r²SCAN gives GeZr6C6Sn (#160) a near-Fermi-level density of states (DOS, window half-width ≈ 0.4 eV) of 0.224 states/eV per atom.
GGA-PBEsol gives Li2UO3 (#12) (remark: doubtful) a near-Fermi-level density of states (DOS, window half-width ≈ 0.4 eV) of 0.553 states/eV per atom, a spin polarisation of the electronic states near the Fermi level of 97.44 % and a largest local magnetic moment (spin contribution) of 1.488 μ_B.
HSE gives W3InO9 (#183) a near-Fermi-level density of states (DOS, window half-width ≈ 0.4 eV) of 0.099 states/eV per atom.
SCAN+rVV10 predicts that Al3B5N5As3 (#156) (constrained to the Al3B5N5P3 lattice) has a near-Fermi-level density of states (DOS, window half-width ≈ 0.4 eV) of 0.298 states/eV per atom.
r²SCAN predicts that Ti8CoZn3 (#123) ([110], [001] shear strain component = +4.5%) has a near-Fermi-level density of states (DOS, window half-width ≈ 0.4 eV) of 0.761 states/eV per atom, a spin polarisation of the electronic states near the Fermi level of 1.73 %, a largest local magnetic moment (spin contribution) of 1.202 μ_B, an energy relative to the unstrained structure of 11.17 meV/atom and a shearing stress (τ) of 5.045 GPa.
r²SCAN+SOC predicts that Ru2TaVO8 (#44) (-1.2% isotropic strain within the (010) plane) has a near-Fermi-level density of states (DOS, window half-width ≈ 0.4 eV) of 0.416 states/eV per atom.
mBEEF gives Ba2PbScTi2O9 (P-3m1) a near-Fermi-level density of states (DOS, window half-width ≈ 0.4 eV) of 0.563 states/eV per atom.
r²SCAN predicts that ZrNbZn6 (#65) (P4/mmm atomic arrangement) has a near-Fermi-level density of states (DOS, window half-width ≈ 0.4 eV) of 0.483 states/eV per atom.
GGA-PBEsol gives SnGePb4 (#156) a near-Fermi-level density of states (DOS, window half-width ≈ 0.4 eV) of 0.304 states/eV per atom.
TM predicts that ScPtCo2 (P4/mmm) (spins parallel) has a near-Fermi-level density of states (DOS, window half-width ≈ 0.4 eV) of 0.795 states/eV per atom, a spin polarisation of the electronic states near the Fermi level of -77.75 % and a largest local magnetic moment (spin contribution) of 1.515 μ_B.
r²SCAN+rVV10 gives TaWMo2Se8 (#187) (+3% isotropic strain within the (0001) plane) a near-Fermi-level density of states (DOS, window half-width ≈ 0.4 eV) of 0.199 states/eV per atom, an energy relative to the unstrained structure of 24.89 meV/atom and a mean in-plane stress σ_∥ (positive = tensile) of 6.144 GPa.
r²SCAN+SOC gives GeSb (Pmna) (on the lattice of SnSb) (remark: doubtful) a near-Fermi-level density of states (DOS, window half-width ≈ 0.4 eV) of 0.515 states/eV per atom.